Q: What does r2SCAN+rVV10 give for Ca7TlIn2N2 (No. 65)?
A: The magnetic moment is 0.0 μB per atom.

Q: What does r2SCAN meta-GGA give for potassium magnesium carbonate (No. 166)?
A: The magnetic moment is 0.0 μB per atom.

Q: What does r2SCAN+D4 give for HgCl2 (Pnma)?
A: The magnetic moment is 0.0 μB per atom.

Task: estimate the r2SCAN meta-GGA result for RbBiS2 (No. 15).
Answer: electronic permittivity by r2SCAN 5.10